* orthorhombic Co2FeF8 [Fmm2, orthorhombic]: r2SCAN+U m_e* 9.30 m₀
* tetragonal BiNiO4 [I4_1md, tetragonal]: r2SCAN+U m_e* 0.50 m₀
* orthorhombic PbZn4SiTeO10 [Pnma, orthorhombic]: r2SCAN meta-GGA m_e* 0.95 m₀
* tetragonal BaAcFeO4 [I4mm, tetragonal]: r2SCAN+U m_e* 10.00 m₀